Crystal	Space group	System	Theory	Result
Cd4 Se1 Te3	Pmm2	(100)-oriented surface, Cd₂Te₂-terminated, with Cd₂TeSe beneath, from the bulk band edges	r2SCAN+rVV10	electron affinity χ 4.61 eV
Ge1 Sc1 Se3	Cmc2₁	(010)-oriented surface, Se-terminated, with Se and Ge beneath	r2SCAN+rVV10	WF 5.76 eV